Compound & Symmetry & System & Functional & Mean density of states in a window of roughly ±0.4 eV centred on EF [states/eV per atom] \\
\hline
Zr3NbO & Pm-3m & S substituting for O, 1 in 8 & PBEsol & 0.886 \\
ordered BaSn₀.₅Ge₀.₅ & No. 11 & neutral Ba vacancy defect (next to 8 Ba, 3 Ge and 4 Sn), periodic cell with 32 atoms & HSE06 & 0.237 \\
Nb₅Si₃ & No. 69 & Mg substituting for Si (9-fold site), site fraction 1/12 & r2SCAN & 0.356 \\
ordered Ge₂.₅Si₁.₅C₃ & No. 8 & Bi substituting for Ge (site 4 of 5), site fraction 1/15 & r2SCAN & 0.147 \\
MgYAg₆ & No. 12 & neutral Ag vacancy defect (next to 8 Ag, 3 Mg and 1 Y), periodic cell with 32 atoms & LDA & 0.407 \\
Mg₄PdBi & No. 15 & neutral Bi vacancy defect, periodic cell with 24 atoms & r2SCAN & 0.340 \\
Nb₂TaMo₅W & No. 8 & - & HSE06 & 0.417 \\
SrRhNiGa₂ & No. 119 & neutral antisite Sr on the Rh sublattice, periodic cell with 25 atoms & HSE06 & 0.434 \\